Relaxed structures from a DFT study of interstitial C at the Σ5 (210)[001] symmetric tilt grain boundary in fcc Cu; one C atom per 0.14 nm² of boundary, pulled along its normal at 0 K with the lateral lattice held, 30-site bicrystal 3.6 Å across at its narrowest with boundaries 12 Å apart

They can include metastable forms, forms that only their symmetry keeps from distorting, and reference structures, such as a clean host or a free molecule. Many lattices were held, and may come from another functional. Learned potentials proposed many of the starting structures, and made any amorphous part.

A periodic cell (2 C and 30 Cu atoms), relaxed in RPBE with the lattice held, which leaves a tensile stress of 12.9 GPa along z:
32
Lattice="3.6793 0 0 -1.8397 4.1136 0 0 0 28.4497" pbc="T T T"
C 2.782 1.748 0.001
Cu -0.934 3.832 -0.002
Cu 0.921 2.289 1.244
Cu 2.762 0.705 1.895
Cu -0.92 3.236 3.009
Cu 0.919 1.59 3.895
Cu 0.921 4.067 4.792
Cu -0.918 2.442 5.745
Cu 0.92 0.808 6.636
Cu 0.92 3.295 7.584
Cu 2.758 1.661 8.475
Cu 0.919 0.036 9.429
Cu 0.922 2.514 10.323
Cu 2.761 0.868 11.213
Cu -0.922 3.397 12.324
Cu 0.921 1.813 12.977
Cu 2.759 0.268 14.22
C -0.943 2.351 14.22
Cu 0.908 1.808 15.472
Cu -0.933 3.394 16.115
Cu 2.749 0.863 17.233
Cu 0.91 2.51 18.12
Cu 0.909 0.033 19.017
Cu 2.747 1.659 19.97
Cu 0.909 3.293 20.862
Cu 0.908 0.805 21.81
Cu -0.93 2.44 22.7
Cu 0.908 4.066 23.654
Cu 0.906 1.59 24.55
Cu -0.933 3.237 25.438
Cu 2.747 0.706 26.554
Cu 0.903 2.291 27.199

A periodic cell (2 C and 30 Cu atoms), relaxed in RPBE with the lattice held, which leaves a tensile stress of 10.8 GPa along z:
32
Lattice="3.6793 0 0 -1.8397 4.1136 0 0 0 29.9738" pbc="T T T"
Cu 1.838 3.547 0.711
Cu 0 1.867 1.455
Cu 1.838 0.209 2.511
Cu 1.839 2.698 3.334
Cu -0.001 1.093 4.24
Cu -0.001 3.576 5.134
Cu 1.84 1.94 6.031
Cu -0.001 0.311 6.933
Cu -0.001 2.801 7.803
Cu 1.837 1.175 8.706
Cu 1.837 3.639 9.631
Cu -0.001 2.036 10.527
Cu 1.839 0.381 11.259
Cu 1.84 2.941 12.476
Cu 0.001 3.003 14.546
C 1.841 3.044 14.497
Cu 0.003 0.564 15.698
Cu 1.84 2.242 16.442
Cu 0.001 3.901 17.499
Cu 0.002 1.413 18.322
Cu 1.841 3.017 19.227
Cu 1.841 0.534 20.122
Cu 0.001 2.17 21.018
Cu 1.841 3.799 21.92
Cu 1.842 1.308 22.791
Cu 0.003 2.934 23.694
Cu 0.003 0.47 24.619
Cu 1.843 2.073 25.516
Cu 0.002 3.728 26.247
Cu 0.001 1.169 27.462
C 0 1.065 29.484
Cu 1.84 1.107 29.533

A periodic cell (2 C and 30 Cu atoms), relaxed in RPBE with the lattice held, which leaves a tensile stress of 12.0 GPa along z:
32
Lattice="3.6793 0 0 -1.8397 4.1136 0 0 0 30.7359" pbc="T T T"
Cu 1.831 3.563 0.766
Cu -0.006 1.878 1.503
Cu 1.832 0.211 2.6
Cu 1.832 2.698 3.421
Cu -0.006 1.092 4.351
Cu -0.005 3.573 5.257
Cu 1.836 1.937 6.167
Cu -0.005 0.308 7.083
Cu -0.005 2.798 7.971
Cu 1.834 1.169 8.887
Cu 1.834 3.634 9.821
Cu -0.005 2.024 10.735
Cu 1.834 0.356 11.471
Cu 1.837 2.969 12.863
C 1.837 3.045 14.903
Cu -0.003 2.997 14.972
Cu 0.001 0.55 16.135
Cu 1.838 2.235 16.873
Cu -0.001 3.902 17.97
Cu 0 1.415 18.791
Cu 1.838 3.021 19.721
Cu 1.838 0.54 20.627
Cu -0.004 2.176 21.535
Cu 1.837 3.806 22.453
Cu 1.838 1.317 23.34
Cu -0.001 2.946 24.257
Cu -0.001 0.481 25.191
Cu 1.838 2.091 26.104
Cu -0.002 3.759 26.84
Cu -0.006 1.143 28.23
C -0.005 1.067 30.269
Cu 1.835 1.114 30.337

A periodic cell (2 C and 30 Cu atoms), relaxed in RPBE with the lattice held, which leaves a tensile stress of 10.8 GPa along z:
32
Lattice="3.6793 0 0 -1.8397 4.1136 0 0 0 31.4979" pbc="T T T"
Cu 1.836 2.539 0.934
Cu -0.002 0.865 1.688
Cu -0.003 3.31 2.748
Cu 1.836 1.689 3.563
Cu -0.003 0.092 4.463
Cu -0.003 2.57 5.368
Cu 1.837 0.94 6.265
Cu 1.835 3.426 7.14
Cu -0.005 1.805 8.054
Cu 1.833 0.172 8.927
Cu 1.833 2.645 9.837
Cu -0.005 0.984 10.71
Cu -0.006 3.53 11.544
Cu 1.832 4.016 13.49
C 1.83 4.06 15.493
Cu -0.009 4.006 15.569
Cu -0.005 1.579 16.687
Cu 1.833 3.255 17.441
Cu 1.834 0.809 18.502
Cu -0.005 2.43 19.316
Cu 1.834 4.029 20.217
Cu 1.834 1.552 21.12
Cu -0.006 3.182 22.018
Cu -0.004 0.697 22.893
Cu 1.836 2.318 23.807
Cu -0.003 3.951 24.68
Cu -0.003 1.479 25.59
Cu 1.836 3.139 26.466
Cu 1.836 0.595 27.295
Cu 0 0.101 29.235
C 0 0.059 31.238
Cu 1.84 0.113 31.314

A periodic cell (2 C and 30 Cu atoms), relaxed in RPBE with the lattice held, which leaves a tensile stress of 10.8 GPa along z:
32
Lattice="3.6793 0 0 -1.8397 4.1136 0 0 0 28.8308" pbc="T T T"
C -0.011 1.679 0.594
Cu 1.829 2.185 1.147
Cu -0.012 0.669 2.305
Cu -0.015 3.137 3.238
Cu 1.826 1.496 4.092
Cu 1.826 3.985 4.961
Cu -0.013 2.354 5.885
Cu 1.826 0.732 6.769
Cu 1.826 3.216 7.658
Cu -0.014 1.582 8.561
Cu -0.014 4.065 9.433
Cu 1.827 2.427 10.344
Cu -0.014 0.83 11.272
Cu -0.014 3.33 12.036
Cu 1.826 1.652 13.149
Cu 1.826 4.053 13.896
C 1.84 2.422 15.007
Cu 0.001 1.917 15.56
Cu 1.843 3.431 16.719
Cu 1.845 0.962 17.655
Cu 0.004 2.602 18.505
Cu 0.005 0.114 19.376
Cu 1.844 1.745 20.3
Cu 0.005 3.367 21.184
Cu 0.005 0.884 22.073
Cu 1.846 2.518 22.977
Cu 1.845 0.035 23.849
Cu 0.005 1.674 24.759
Cu 1.845 3.272 25.69
Cu 1.844 0.77 26.455
Cu 0.007 2.451 27.568
Cu 0.004 0.05 28.312

A periodic cell (2 C and 30 Cu atoms), relaxed in RPBE with the lattice held, which leaves a tensile stress of 13.4 GPa along z:
32
Lattice="3.6793 0 0 -1.8397 4.1136 0 0 0 28.6402" pbc="T T T"
Cu 0.911 2.294 1.248
Cu 2.754 0.708 1.893
Cu -0.927 3.237 3.024
Cu 0.914 1.591 3.916
Cu 0.916 4.065 4.822
Cu -0.922 2.438 5.781
Cu 0.916 0.803 6.678
Cu 0.917 3.289 7.634
Cu 2.756 1.654 8.531
Cu 0.917 0.027 9.49
Cu 0.919 2.502 10.396
Cu 2.76 0.855 11.287
Cu -0.92 3.384 12.415
Cu 0.923 1.8 13.066
Cu 2.769 0.258 14.315
C -0.969 2.342 14.316
Cu 0.918 1.798 15.568
Cu -0.925 3.383 16.216
Cu 2.757 0.854 17.346
Cu 0.917 2.5 18.237
Cu 0.916 0.025 19.143
Cu 2.755 1.652 20.101
Cu 0.917 3.287 20.998
Cu 0.916 0.801 21.954
Cu -0.922 2.435 22.851
Cu 0.917 4.062 23.81
Cu 0.916 1.587 24.716
Cu -0.923 3.234 25.607
Cu 2.759 0.705 26.733
Cu 0.917 2.289 27.387
C 2.788 1.75 28.633
Cu -0.932 3.833 28.635
